Computed values

At the LDA on PBEsol geometries level, a random distribution of Al on the Cu sublattice of cubic Cu (space group Fm$\bar{3}$m, No. 225) (2.9 defects per 100 lattice sites) shows a N(E$_F$) of 0.29 states/(eV atom). According to PBEsol + non-self-consistent spin-orbit coupling on rescaled r²SCAN geometries, a freestanding 1.76-nm-thick (111)-oriented thin film of cubic Rh (space group Fm$\bar{3}$m, No. 225) (8 ML thick) (remark: the relaxation wasn't fully converged; functionals differ widely on its moments) has a N(E$_F$) of 1.28 states/(eV atom).